compound & case & functional & remark & ¹⁷O C_Q [MHz] & η$_{Q}$ \\
\hline
amorphous In-Ga-Zn-O (In:Ga:Zn = 1:3:6) & O atom (bonded to 1 In, 1 Ga and 2 Zn; 3.72 Å from the defect) at interstitial H (charge -1; as a hydroxyl; nearest metals Zn at 2.3 Å, Zn at 2.5 Å, Ga at 2.6 Å, Ga at 2.6 Å and Zn at 2.7 Å) & r²SCAN & such values missed their lab check; a learned potential made the glass; it may ionize in a larger cell; metals trap two of the electrons, and in HSE06 such forms are almost never as stable as charge +1 & 2.34 & 0.81 \\